Computed values

| compound | symmetry | system | theory | remark | result |
|---|---|---|---|---|---|
| Ge2Si2C | Cm, monoclinic | neutral Ge vacancy (V(Ge)) (next to 1 C), 50 atoms per supercell, pure elements as reference | SevenNet-0 (machine-learned potential) | - | ΔEf 1.15 eV |
| Ni2Se3 | R-3, rhombohedral | - | PBEsol+DMFT | - | largest lasting magnetic moment of any d shell in the paramagnetic regime 0.116 μ_B; largest instantaneous d-shell moment m_inst 1.075 μ_B; quasiparticle mass enhancement 1.245 |
| CuGa2AsTe2(100) surface | I-4m2, tetragonal | 10.4 Å thick | HSE12s | - | theoretical energy band gap 0.48 eV |
| Y8CoAg2 | C2/m | - | MS-B86bl | - | volume 27.1 Å^3/atom |
| Au4Ag | C2/m, monoclinic | In dopant on an Au site (In(Au)), sublattice concentration 1/24 | HSE06 | doubtful: it includes the strain energy of another functional's geometry | energy of substitution -0.51 eV |
| Cd2Zn4STe5 | Cm, monoclinic | - | PBEsol | - | volume 28.3 Å^3/atom |
| Sc2PtPdGa4 | - | (010) film, about 8 Å thick (on the ordered crystal's own axes), with Sn for the outermost Ga | HISS | - | theoretical energy band gap 0.00 eV |
| Zr5Pb3 | P6_3/mcm, hexagonal | neutral Pb vacancy (V(Pb)), lead-rich, 32 atoms/cell | r2SCAN+SOC | doubtful: it includes the strain energy of another functional's geometry | ΔEf 3.43 eV |
| PdTe2O5 | C2/c, monoclinic | - | vdW-DF3-opt1 | - | theoretical widest DOS gap near the Fermi level EF 0.699 eV; theoretical energy of the lowest unoccupied state relative to the highest occupied state 0.699 eV |
| La2PbI2 | R-3m, rhombohedral | two-dimensional crystal, number of layers: 2 | HSE06+D3 | - | cleavage energy 0.14 J/m² |
| Pd2Ni | - | (001) film, about 12 Å thick ({110} on the underlying cubic axes), with Cu for the outermost Pd | PBEsol | - | net magnetic moment μ 0.36 μB/atom |
| Ga2AlAsSb2 | Pm | - | HSE06 | - | theoretical widest DOS gap near the Fermi level EF 0.714 eV; theoretical energy of the lowest unoccupied state relative to the highest occupied state 0.714 eV |
| Ba3SrCa4Sn4 | Pm, monoclinic | - | PET-MAD-S 1.6 (machine-learned potential) | - | volume 37.3 Å^3/atom |
| Zr2V3Pt(10-10) surface | P6_3/mmc, hexagonal | 4.4 Å thick | HSE06 | - | theoretical energy band gap 0.00 eV |
| Zr4CoGa(101) surface | P4/mcc, tetragonal | 8.3 Å thick | LDA | doubtful: it includes the strain energy of another functional's geometry | surface energy per unit area 1.92 J/m² |
| Ba3AlSb2SO8 | P-1, triclinic | closely spaced impurity pair | HSE06 | - | DOS near EF (about ±0.4 eV) 0.081 states/eV per atom |
| RbTlIn2I4 | P2/m, monoclinic | - | optB88-vdW | - | modulus of rigidity (Hill average) 5.85 GPa; Young's modulus (Voigt–Reuss–Hill average) 15.57 GPa; Poisson's ratio (Hill) 0.331; speed of sound (longitudinal, polycrystalline) 2.210 km/s; transverse sound velocity vt of the polycrystalline aggregate 1.112 km/s; Debye characteristic temperature from elastic data 104.3 K |
| RhPt4(10-11) surface | R-3m, rhombohedral | 9.5 Å thick | LDA | - | theoretical energy band gap 0.00 eV |
| Ta4Mo3 | R-3m, rhombohedral | - | EAM (force field) | - | modulus of rigidity (Hill average) 86.91 GPa; Young's modulus (Voigt–Reuss–Hill average) 229.7 GPa; elastic tensor component C11 339.1 GPa; elastic tensor component C12 160.3 GPa; elastic tensor component C13 146.7 GPa; elastic tensor component C33 343.9 GPa |
| HfZr2Ga2 | P4/mbm, tetragonal | - | r2SCAN+SOC | - | DOS near EF (about ±0.2 eV) 1.078 states/eV per atom |
| zircon-type yttrium orthovanadate | - | H dopant on an O site (H(O)), sublattice concentration 1/24 | PBEsol+DMFT | - | largest lasting magnetic moment of any d shell in the paramagnetic regime 0.986 μ_B; largest instantaneous d-shell moment m_inst 1.659 μ_B |
| Ca3Pd2Ga3Ge | P-62m, hexagonal | - | PBEsol | - | lowest zone-center optical phonon frequency (negative if imaginary) 84.43 cm⁻¹ |
| Hf3N(10-10) surface | R-3c, rhombohedral | 8.0 Å thick | r2SCAN | - | surface energy per unit area 2.34 J/m² |
| FePt4Zn(110) surface | P4/mmm, tetragonal | 5.8 Å thick | PBEsol | - | mean nearest-neighbor separation 2.601 Å; film thickness (nucleus to nucleus) 4.205 Å; smallest interatomic separation 2.568 Å |
| strontium hexafluorogermanate (SrGeF6) | R-3m, rhombohedral | (11-20) face, 10.7 Å thick | BEEF-vdW | - | electron affinity χ 3.71 eV |
| Sr2Pd4Zn3Al | P-4m2, tetragonal | In dopant on an Al site (In(Al)), sublattice concentration 1/4 | r2SCAN | - | energy of substitution 0.22 eV |
| MoRuRhCo | Pmm2, orthorhombic | - | PBEsol | - | volume 13.0 Å^3/atom |
| beta-yttrium pyrosilicate | - | Ag dopant on an Y site (Ag(Y)), 16.7% Ag-doped | r2SCAN | - | net magnetic moment of the simulation cell (spin only) 2 μ_B; maximum local spin moment 0.804 μ_B |
| Mg3Ge2 | P43212 | (101) surface, 9.9 Å film | r2SCAN | - | surface energy per unit area 0.65 J/m² |
| SrCuMnSe3 | Cmcm | (110) surface, 7.5 Å film | PBEsol | - | theoretical energy band gap 0.00 eV |
| RuGeSi | P4/nmm | (100) surface, 10.2 Å film | BLYP | - | work function φ 4.27 eV |
| Hf2NbSiC4 | Pmc21 | neutral Si vacancy, 32-atom cell, from the pure elements | mBEEF | doubtful: it includes the strain energy of another functional's geometry | ΔEf 3.20 eV |